Simulation summary

1. initially bare bixbyite Y2O3(111), after adsorbing 3.1 HCl per nm², 1.94 nm² cell: r2SCAN+rVV10 (remark: a rebuilt layer, which a real surface needn't reach; from a provisional projection) mean Cl-Y ICOHP for added Cl bonded to 3 Y -2.14 eV, mean ICOBI per Cl–Y bond, added Cl with 3 Y neighbors 0.31